When CdZn₃SeS₂Te in No. 8 is calculated with hybrid DFT (HSE06), the formation enthalpy is -0.74 eV per atom.

When In2AlGaSe6 in P1 is calculated with DFT-PBEsol, the formation enthalpy is -0.58 eV per atom.

We ran DFT (LDA) on Fe₂CuAl₃ in No. 123 (remark: doubtful: it includes the strain energy of another functional's geometry) and found that its formation enthalpy is -0.41 eV per atom.

When RuCu₂Al₃ in No. 123 is calculated with DFT-PBEsol, the formation enthalpy is -0.42 eV per atom.

We ran SCAN on Rb₂PbZnF₆ in No. 225 (remark: doubtful: it includes the strain energy of another functional's geometry) and found that its formation enthalpy is -2.73 eV per atom.

When V₆AlGe in No. 200 is calculated with DFT (r2SCAN), the formation enthalpy is -0.28 eV per atom.

When Ge3Pb3C2 in Pmm2 is calculated with r²SCAN+SOC, the formation enthalpy is 0.56 eV per atom.

We ran LDA+SOC on SrPdBr₆ in No. 148 (remark: doubtful: it includes the strain energy of another functional's geometry) and found that its formation enthalpy is -1.18 eV per atom.

We ran DFT (r2SCAN) on ZrTa₂ in No. 227 and found that its formation enthalpy is 0.09 eV per atom.

We ran MS0 on TiSi4C5 in I-4 and found that its formation enthalpy is -0.14 eV per atom.

We ran PET-MAD-S 1.6 (machine-learned potential) on Cd₂GeSiBi₄ in No. 82 and found that its formation enthalpy is 0.14 eV per atom.

When CdScAsSe in R3m is calculated with DFT (r2SCAN), the formation enthalpy is -0.97 eV per atom.

We ran DFT (r2SCAN) on YPtAs in No. 186 and found that its formation enthalpy is -1.38 eV per atom.

We ran hybrid DFT (HSE06) on BaRhSbO₆ in No. 149 and found that its formation enthalpy is -1.50 eV per atom.

When Cs₂Rb₃KAt₆ in No. 8 is calculated with optB88-vdW, the formation enthalpy is -1.63 eV per atom.

We ran DFT (LDA) on CaPd2PAs in I4mm (remark: doubtful: it includes the strain energy of another functional's geometry) and found that its formation enthalpy is -0.83 eV per atom.

When La₃YAs₄ in No. 65 is calculated with vdW-DF2, the formation enthalpy is -1.58 eV per atom.

We ran DFT (LDA) on FeNiSi₂ in No. 123 (remark: doubtful: it includes the strain energy of another functional's geometry) and found that its formation enthalpy is -0.47 eV per atom.

We ran hybrid DFT (HSE06) on AlGa₃N₂PAs in No. 8 and found that its formation enthalpy is -0.34 eV per atom.

When Sr₆AgN in No. 12 is calculated with DFT (r2SCAN), the formation enthalpy is -0.27 eV per atom.

We ran hybrid DFT (HSE06) on CaNi2Si in Pmmn and found that its formation enthalpy is -0.56 eV per atom.

When CoCuSn4 in P4/mmm is calculated with DFT (LDA), the formation enthalpy is -0.09 eV per atom.

We ran BLYP on Cd5S2Se3 in R-3m (remark: doubtful: it includes the strain energy of another functional's geometry) and found that its formation enthalpy is -0.42 eV per atom.

We ran SCAN on PdAuNiSn₂ in No. 156 (remark: doubtful: it includes the strain energy of another functional's geometry) and found that its formation enthalpy is -0.25 eV per atom.